Computed values

* CoSe (space group P4/nmm, no. 129), sheet, layer count 1: PBE+D3(BJ) cleavage energy 0.68 J m-2
* ordered Sn0.5Ge0.5Se (space group P2_1/m, no. 11), sheet, 2 layers thick: rev-vdW-DF2 cleavage energy 0.45 J m-2
* MoReS4 (space group Pmma), sheet, 1 layer: PBE+D3(BJ) cleavage energy 0.58 J m-2
* Ag4BrClI2 (space group I4mm), sheet, 2 layers: MACE-MPA-0+D3(BJ) (machine-learned potential) cleavage energy 0.30 J m-2
* HfSnS4 (space group C2/m), sheet, 1 layer: PBE+D3(BJ) cleavage energy 0.34 J m-2
* InGaSe2 (space group R3m), sheet, 2 layers: PET-OMat-S+D3(BJ) (machine-learned potential) cleavage energy 0.32 J m-2
* ordered InSe0.5S0.5 (space group P6_3mc, no. 186), sheet, 2 layers thick: PBE+D3(BJ) cleavage energy 0.31 J m-2
* GeSb2Se2Te2 (space group R3m, no. 160), sheet, layer count 1: rev-vdW-DF2 (remark: doubtful) cleavage energy 0.41 J m-2
* Pd3P2S8 (space group P-3m1, no. 164), sheet, 2 layers thick: PBE+D3(BJ) cleavage energy 0.45 J m-2
* ordered InTe0.5Se0.5 (space group R3m, no. 160), sheet, 2 layers thick: PBE+D3(BJ) cleavage energy 0.33 J m-2
* tetradymite-type Sb2SeTe2, sheet, layer count 1: PET-OMat-S+D3(BJ) (machine-learned potential) cleavage energy 0.39 J m-2
* 3R-MoSSe, sheet, 2 layers thick: SevenNet-0+D3(BJ) (machine-learned potential) cleavage energy 0.50 J m-2
* HfTaSe4 (space group P2/m, no. 10), sheet, 2 layers thick: rev-vdW-DF2 cleavage energy 0.42 J m-2
* graphite (C) (space group P63/mmc), sheet, 2 layers: rev-vdW-DF2 cleavage energy 0.39 J m-2
* BiSbSeTe2 (space group R3m), sheet, 3 layers: optB88-vdW cleavage energy 0.36 J m-2
* ordered InSe0.75S0.25 (space group C2/m, no. 12), sheet, layer count 1: PBE+D3(BJ) cleavage energy 0.29 J m-2
* TiSnS4 (space group C2/m, no. 12), sheet, 2 layers thick: PBE+D3(BJ) cleavage energy 0.41 J m-2
* ZrSSe (space group P3m1), sheet, 1 layer: PET-OMAD-S+D3(BJ) (machine-learned potential) cleavage energy 0.71 J m-2
* WSSe (space group R3m), sheet, 3 layers: PBE+D3(BJ) cleavage energy 0.65 J m-2
* TaSnSe4 (space group P2/m, no. 10), sheet, 4 layers thick: PBE+D3(BJ) cleavage energy 0.48 J m-2
* BN (space group Fmm2, no. 42), sheet, layer count 1: rev-vdW-DF2 cleavage energy 0.33 J m-2
* CuSbPCl (space group P3m1, no. 156), sheet, 4 layers thick: SevenNet-0+D3(BJ) (machine-learned potential) cleavage energy 0.62 J m-2
* Mo3S4Se2 (space group Cm, no. 8), sheet, layer count 1: PET-OMAD-S+D3(BJ) (machine-learned potential) cleavage energy 0.89 J m-2
* GaAsP2Se6 (space group R3, no. 146), sheet, layer count 1: rVV10 cleavage energy 0.32 J m-2